First-principles data

* Ru₃CoRh₂Al₆ [Cmmm, no. 65], point defect Pt(Co), 1 of 4 replaced: DFT (r2SCAN) density of states within about 0.4 eV of the Fermi level 0.411 states/eV per atom
* Ta₂NbRu₄Co₅ [Pm, no. 6], neutral point defect V(Ta) (next to 6 Co and 6 Ru), supercell of 24 atoms: MVS density of states within about 0.4 eV of the Fermi level 1.327 states/eV per atom
* corundum-type Ti2O3 [R-3c], H substituting for O, 16.7% H: MS0 (remark: doubtful: the average over energy may be far from the value at the Fermi level itself, and can even change the other way) density of states within about 0.4 eV of the Fermi level 0.457 states/eV per atom
* Nb₂Ir₉Rh [P4/mmm, no. 123]: optPBE-vdW density of states within about 0.4 eV of the Fermi level 0.810 states/eV per atom